Calculated properties

F5SrV (P21/c); r2SCAN+U; bulk modulus B: 65 GPa